AgAl5Se4S4 [F-43m]; HSE06; calculated minimum vertical gap between the valence and conduction bands: 2.63 eV; density: 4.04 g/cc
potassium sodium cadmium telluride KNaCdTe2 [P3m1], H at an interstitial site (H_{i}); r2SCAN+rVV10; Eb of one added H atom: -1.40 eV; relaxation volume of one H interstitial: 11.2 Å^3; total magnetic moment of the cell with one extra H atom relative to the pristine cell: 1 μ_B